Task: estimate the DFT (r2SCAN) result for ordered Ba0.5Ca0.5Zn2 (space group Immm).
Answer: ρλ along the worst axis 20.9 ×10⁻¹⁶ Ω m²

Task: estimate the DFT (r2SCAN) result for Ca2LaPt2 (space group P2_1/m).
Answer: ρλ along the worst axis 45.8 ×10⁻¹⁶ Ω m²

Q: What does DFT (r2SCAN) give for Sr2Cu6Zn3 (space group R-3c)?
A: The ρλ along the worst axis is 14.7 ×10⁻¹⁶ Ω m².

Q: What does DFT (r2SCAN) give for CaNiGeH (space group P4/nmm)?
A: The ρλ along the worst axis is 168 ×10⁻¹⁶ Ω m².

Task: estimate the DFT (r2SCAN) result for Hf4AgZn (space group P4/mmm).
Answer: ρλ along the worst axis 30.9 ×10⁻¹⁶ Ω m²

Q: What does DFT (r2SCAN) give for Zr2TiNi4P4 (space group Pm)?
A: The ρλ along the worst axis is 123 ×10⁻¹⁶ Ω m².

Q: What does DFT (r2SCAN) give for Ba2Ni3Si5 (space group Ibam)?
A: The ρλ along the worst axis is 203 ×10⁻¹⁶ Ω m².

Task: estimate the DFT (r2SCAN) result for ZnIn2Ga9 (space group P4/mmm).
Answer: ρλ along the worst axis 16.8 ×10⁻¹⁶ Ω m²